Simulation summary

Crystal; Space group; System; Theory; Remark; Result
4H-SiC; -; Cu substituting for Si, 4H polytype, charge -3, on the Si site with 4 C at 1.89 to 1.90 Å; r2SCAN meta-GGA; "such values missed their lab check; the frozen core may make Si's shifts 10 to 20% too large"; "initial-state Si 2p core-level binding energy shift relative to the pristine crystal, averaged over 6 atoms at 3.0 Å from the defect center (lower value of 2 inequivalent site types at that distance) -1.41 eV; Si 2p BE shift vs. defect-free bulk in the initial-state approximation (single atom 3.0 Å from the defect centre, higher-valued of 2 environments at this distance) -1.37 eV; initial-state Si 2p core-level binding energy shift relative to the pristine crystal, averaged over 2 atoms at 3.1 Å from the defect center (lower value of 2 inequivalent site types at that distance) -1.42 eV; average initial-state Si 2p core-level shift (CLS, binding-energy scale) from pristine bulk for 2 atoms in the shell 3.1 Å from the defect center, higher in value of the shell's 2 environments -1.36 eV"
a-Si:H supercell of composition H12Si108 (hydrogen atomic fraction 10%); -; reaction Si-H + NH3 → Si-NH2 + H2 of one molecule with one Si-H bond, mean over 3 typical bonds; PBE0-D3(BJ) on r2SCAN+rVV10 geometries; "barely checked against measurements; a learned potential made the glass; probably about 0.2 eV too low, to judge by coupled cluster on molecules; counts from a state in which the molecule or bond has already parted; at some sites the molecule is no longer intact at the start; at some sites it includes the molecule's move from another atom, where it may react more easily"; Ea (from the molecule's lowest state next to the bond) 0.85 eV
clean GaN(10-10) surface; -; "surface Ga atom (bonded to 3 N, and to As of the adsorbate; 0.1 Å below the adsorbate-free surface's top heavy atom) beside intact adsorbed AsH3, coverage 1.01 per nm²"; r2SCAN ΔSCF on r2SCAN+rVV10 geometries; its lab check passed, but had no case like this; "Ga 2p3/2 core-level shift with respect to the substrate line 0.41 eV; Ga 2p3/2 XPS shift due to initial-state effects, measured from the substrate's own peak 0.43 eV; Ga 2p3/2 final-state shift vs. the substrate line -0.02 eV"
diffusion of the pair of substitutional Nb and a vacancy on Al sites along the Σ5 (310)[001] symmetric tilt grain boundary in L12 Al3Sc; -; -; DFT (PBEsol); not checked against measurements; defect formation energy at the boundary minus that of the same defect in bulk Al3Sc -2.47 eV
HfSe2; P-3m1; cleavage along the (10-10) plane, 1T polytype, cut between atomic planes 1.08 Å apart, with Se outermost on both sides; r2SCAN+rVV10; -; "number of broken bonds per unit area 8.6 per nm²; P-wave modulus perpendicular to the plane 127 GPa"
one additional Br atom incorporated in an amorphous Ta2N matrix; -; in one cell, at the most stable site, with nearby atoms Ta 2.64, Ta 2.66, Ta 2.73, Ta 2.77, Ta 2.90, Ta 3.29, Ta 3.29 Å away, without zero-point energy; RPBE on rescaled r2SCAN geometries; "not checked against measurements; a site's energy may be too low, if the glass itself settled; a most stable site has a host atom moved to another place, and a lower one may have been missed; a learned potential made the glass"; dissolution energy per atom from gaseous Br2 at the most stable site 0.34 eV
InGaZnO4 (R3m) doped with germanium to 4.9×10²⁰ atoms/cm³ (4% of the gallium sites); -; crystal with Ga and Zn in separate layers, periodic array of neutral dopants, at the undoped r2SCAN lattice, no spin-orbit coupling; LAK on r2SCAN geometries; the same calculation in HSE06 missed its lab check; "εF − εv 2.706 eV; energy upshift ΔE of the fundamental absorption edge 0.730 eV; electron optical mass 0.357 m_e; bare plasma frequency ωp 1.38 eV"
Y at the Σ5 (310)[001] symmetric tilt grain boundary in fcc Cu; -; substituting for Cu 1.6 Å from the boundary plane, one solute atom per 0.81 nm²; r2SCAN meta-GGA; this method missed its lab check; segregation energy from substitutional solution in bulk copper (negative when the solute is bound) -1.38 eV
otherwise H-terminated Si(110); -; "reaction SnH3* + H* → SnH2* + H2(g) (elimination from an adsorbed fragment; the group's H leaves with the other site's H) at two bonded surface atoms (Si-SnH3 and Si-H), 1.25 nm² cell"; r2SCAN+rVV10; its k-points omit Γ, so the gap may be too wide; "highest occupied level of the slab relative to the vacuum level before the reaction -5.36 eV; slab ε_LUMO referenced to the vacuum level (before reaction) -3.30 eV"
diamond-cubic Ge; -; As-vacancy complex (As_Ge–V_Ge), at the measured lattice, charge 0, spin 1/2, about Cs symmetry; HSE06 hybrid DFT; "probably depends on the cell's size; sensitive to the k-mesh"; "total net spin on arsenic atoms 0.01 electrons; total net spin on germanium atoms 0.99 electrons"
IrO2; P4_2/mnm; vacancy-mediated migration of La, on Ir's site, paired with a vacancy of Ir; r2SCAN meta-GGA; "not checked against measurements; a structure wasn't relaxed in its final electronic state; activation energies built on it missed their lab check"; "diffusion barrier along [001] 4.81 eV; upper bound on the migration barrier for three-dimensional diffusion 5.01 eV; E_saddle,max (solute hops) − E_min (solute–vacancy pair) 2.43 eV"
zinc blende InP; -; interstitial Ni (Ni_i) diffusion, path: the lowest for long-range travel, charge 0; DFT (PBEsol); the same calculation in r2SCAN missed its lab check; "lowest principal value of the elastic dipole difference, saddle point minus orientation-averaged ground state (positive = expansive) -3.0 eV; middle eigenvalue of ΔP = P_saddle − ⟨P_ground state⟩, with ⟨ ⟩ the average over orientations (positive for lattice expansion) -2.7 eV; largest principal value of the saddle-point elastic dipole tensor relative to the orientationally averaged ground-state dipole tensor (positive for lattice expansion) 4.0 eV"
h-BN; -; Mg–vacancy complex (Mg_B–V_N), at the measured lattice, charge +1, spin 1/2, about Cs symmetry, nucleus: B with 3 N at 1.44 to 1.45 Å, 3.78 Å from the atom with the most spin, mean of 2 alike; HSE06 hybrid DFT; -; "e²qQ/h for ¹¹B 3.72 MHz; asymmetry parameter η 0.02; spin density integrated over the atom's Voronoi cell 0.004 electrons; s contribution to the site's PAW-sphere spin magnetisation 0.001 electrons; local p-channel spin population (PAW-sphere projection) 0.003 electrons"
amorphous Ga-Zn oxide (Ga:Zn = 2:1); -; "O atom (bonded to 1 Ga and 3 Zn; 3.95 Å from the defect) at interstitial H (charge +1; as a hydroxyl; nearest metals Zn at 2.4 Å, Zn at 2.5 Å, Ga at 2.6 Å, Zn at 2.7 Å and Ga at 3.0 Å)"; r2SCAN meta-GGA; "such values missed their lab check; a learned potential made the glass; includes a lasting rearrangement of the glass"; "oxygen-17 quadrupolar coupling C_Q -3.20 MHz; electric field gradient asymmetry parameter 0.57"
rutile SnO2; P4_2/mnm; Mn substituting for Sn, charge +1, spin 2, about C2v symmetry, nucleus: Sn with 6 O at 2.05 to 2.11 Å, 3.59 Å from the atom with the most spin, mean of 2 alike; DD-PBE0 on HSE06 geometries; the isotropic part lacks core polarization; "isotropic ¹¹⁹Sn hyperfine coupling constant A_iso -15.4 MHz; anisotropic part (A∥ − a)/2 of the ¹¹⁹Sn hyperfine interaction -0.97 MHz"
cleavage of SiH3Cl* into SiH3* + Cl* on a Mo3Si(110) slab terminated by Si and pre-covered by 3.0 CO per nm²; -; 1.35 nm² cell; optB88-vdW//rev-vdW-DF2; the same calculation in rev-vdW-DF2 missed its lab check on clean surfaces' barriers; "forward activation barrier from the adsorbed reactant 0.26 eV; reverse barrier referenced to the products adsorbed separately 0.20 eV; energy of the activated complex relative to the reactant in the gas phase -1.14 eV; transition-state destabilization relative to the clean surface, both energies referenced to the gas (positive = less stable) 0.06 eV"
monoclinic HfO2; -; W–H complex (W_Hf–H_i), net spin 1 μB at charge +2 and 2 μB at charge +1, in a metastable form at charge +1; r2SCAN meta-GGA; "the spin is unsure; the pair isn't bound at some charges; such values missed their lab check"; luminescence band width at 0 K for capture of an electron by the defect with charge +2 0.53 eV
F-43m AlP with [Cd_Al] = 1.5×10²¹ cm⁻³ (6.25% of Al sites); -; periodic array of neutral dopants, at the undoped r2SCAN lattice, no spin-orbit coupling; TASK on r2SCAN geometries; the same calculation in HSE06 missed its lab check; "optical hole mass with EF shifted rigidly in the undoped host bands to give the same hole count 0.653 m_e; bare plasma frequency ωp of the pristine host under rigid-band p-type doping to the same carrier density 1.79 eV"
amorphous In-Ga-Zn oxide (In:Ga:Zn = 2:1:2); -; "Zn atom (bonded to 4 O; 2.49 Å from the defect) at interstitial H (charge +1; as a hydroxyl; nearest metals Zn at 2.4 Å, Zn at 2.5 Å, Zn at 2.5 Å, In at 2.6 Å and In at 3.0 Å)"; r2SCAN meta-GGA; "not checked against measurements; a learned potential made the glass; includes a lasting rearrangement of the glass; without the cell's charged background, about 0.2 eV higher per unit of positive charge; with the core hole its sign may differ"; "initial-state ΔBE(Zn 1s) vs. the Zn mean in the defect-free film -0.33 eV; Zn 1s binding energy shift in the initial-state approximation, relative to the same atom without the defect -0.26 eV"
wurtzite AlN with Ca on 16.7% of the cation sites and Sn on 16.7% of the cation sites; -; stress-free, one quasi-random Al32Ca8Sn8N48 cell, lowest unconstrained path found for polarization reversal in 48 formula units; DFT-LDA; not checked against measurements; energy barrier for polarization reversal 60.8 meV per formula unit
amorphous phase of In-Ga-Zn-O with 1:3:2 cation stoichiometry; -; "Ga atom (with a share of the trapped electrons; neighbours O at 1.87, 1.94 and 1.98 Å; nearest metal In at 2.69 Å; 2.42 Å from the defect) at interstitial H (charge -1; as a hydroxyl; nearest metals Ga at 2.4 Å, Ga at 2.7 Å, Ga at 2.7 Å, Zn at 2.7 Å and Zn at 2.7 Å)"; LAK ΔSCF on r2SCAN geometries; "not checked against measurements; a learned potential made the glass; metals trap two of the electrons, and in HSE06 such forms are almost never as stable as charge +1; includes a lasting rearrangement of the glass; without the cell's charged background, about 0.2 eV higher per unit of positive charge"; Ga 2p core-level shift (CLS) from the mean Ga binding energy in the pristine film -0.09 eV
the reactant complex of the gas-phase ligand exchange Al(CH3CH(CH3)O)(CH3)2 + SiCl(CH3)3 → Al(CH3CH(CH3)O)(CH3)Cl + Si(CH3)4; -; singlet; ωB97X-D3(BJ); -; "relative entropy at 298 K and 1 bar (vs. separated reactants) -182.5 J/(mol K); Hirshfeld fragment charge (first reactant) -0.23 e"
N vacancy plus H close to the interface between Al2O3 and the (0001) face of Al0.25Ga0.75N; -; 1.5 Å into the Al0.25Ga0.75N from interface 1, the Ga face, (0001), of Al0.25Ga0.75N against Al2O3; HSE06 hybrid DFT; "one site in one model; the defect moves or rebonds away from this site; includes a wider rearrangement of the stack; an unsure charge correction; the passivant doesn't stay bonded at the defect; its depth differs with its charge; not checked against measurements"; "energy released on binding a free H atom, with the defect in charge state +3 both before and after 0.39 eV; energy released on binding a free H atom, with the defect in charge state +2 both before and after 2.07 eV; binding energy of H in the p-type limit (EF at the Al0.25Ga0.75N VBM, free-atom reference, positive if bound) 3.23 eV; BE w.r.t. free H atom (positive = bound, midgap EF in Al0.25Ga0.75N) 1.37 eV"
clean titanium (0001) surface; -; ordered monolayer of the phosphonic acid C8H19O3P (R-PO(OH)2 → RPO3H* + ½ H2, R = octyl); r2SCAN+rVV10 on rev-vdW-DF2 geometries; "not checked against measurements; r2SCAN+rVV10's magnetism here may be an artefact; a small difference, which magnifies errors; at one density or more, a packing with broken molecules is lower, so the layer may not last; at one density or more, without spin, though the layer may be magnetic; at one density or more, a packing that reacted further is lower, so the layer may not last"; grafting energy per additional molecule between grafting densities of 3.37 and 3.85 nm⁻² (negative = favourable) -4.2 eV
am-Ga2O3; -; "O atom (bonded to 3 Ga; 3.14 Å from the defect) at an O vacancy (charge +2; the missing O was bonded to 3 Ga; nearest metals Ga at 1.9 Å, Ga at 2.4 Å, Ga at 2.7 Å, Ga at 3.0 Å and Ga at 3.2 Å)"; r2SCAN meta-GGA; "such values missed their lab check; a learned potential made the glass"; "oxygen-17 quadrupolar coupling C_Q 5.77 MHz; electric field gradient asymmetry parameter 0.32"
reaction Ni(CH2CHCH2)(Cp)* → Ni(cyclo[CCHCHCHCH])(CH2CHCH2)* + H* on Si-terminated NiSi2(111) precovered with 5.2 CH2CHCH2 per nm²; -; 1.15 nm² cell; RPBE//rev-vdW-DF2; "the layer has a lower arrangement that the search missed; the saddle has no imaginary mode on a rigid slab; the surface itself rearranges; counts from the reactant's rearranged layer; the search may have missed a lower arrangement of the layer; a lower path may have been missed"; energy of the activated complex relative to the reactant in the gas phase 3.39 eV
InAlP2; P-4m2; interstitial Ti; DD-RSH-CAM; "a lower state may be missing; this method missed its lab check on levels"; "0–0 transition energy for electron capture starting from charge state +2 1.34 eV; Franck-Condon shift dFC for capture of an electron by a center of charge +2 0.61 eV; luminescence peak if a centre of charge +2 captures an electron radiatively 0.73 eV; luminescence band width at 300 K for capture of an electron by the defect with charge +2 0.42 eV"
(101) face of low cristobalite (SiO2) bearing 4.9 F atoms per nm²; -; etch step (*O)3SiF + ClF3(g) → (*O)2SiF2 + *OClF2 (ClF3 breaking the Si-O back bond), 1.63 nm² cell; r2SCAN+rVV10; charges from the smooth valence density; net Bader charge on the atoms originating from the gas, with the products adsorbed -0.43 e
CO on zinc-blende ZnS(110) with one H2S per top Zn, two thirds molecular and one third as SH + H; -; coverage 0.82 per nm², intact; RPBE-D3//r2SCAN+rVV10; "not checked against measurements; the surface is metastable, as it has a lower form"; adsorption energy, negative when adsorption is favourable -0.19 eV
clean Sc2O3(111), bixbyite (D5_3) structure; -; reaction Sc* + 3 CF3COOH(g) → Sc vacancy holding 3 H + Sc(CF3COO)3(g) at a top Sc atom (originally bonded to 5 O), 1.67 nm² cell; rev-vdW-DF2//r2SCAN+rVV10; r2SCAN+rVV10 missed its lab check on which materials etch; ΔE_overall per atom removed -0.46 eV
a-GaZnO (Ga:Zn = 1:5); -; "O atom (bonded to 1 Ga and 3 Zn; 2.54 Å from the defect) at an O vacancy (charge +2; the missing O was bonded to 1 Ga and 2 Zn; nearest metals Ga at 1.8 Å, Zn at 2.1 Å, Zn at 2.5 Å, Zn at 3.2 Å and Zn at 3.6 Å)"; r2SCAN meta-GGA; "such values missed their lab check; a learned potential made the glass"; "oxygen-17 quadrupolar coupling C_Q 2.91 MHz; electric field gradient asymmetry parameter 0.76"
Ir-for-N substitution at one site 2.1 Å below the TiN(100) surface; -; Ir relaxes off the site; RPBE on rescaled rev-vdW-DF2 geometries; the same calculation in rev-vdW-DF2 missed its lab check on pure metals; "substitution energy E_sub, Ir on N site, μ_Ir = μ(bulk Ir), μ_N = μ(NH3, gas) − 3/2 μ(H2) 5.68 eV; impurity segregation energy, E(this site) − E(same site type 4.3 Å deep) -0.55 eV"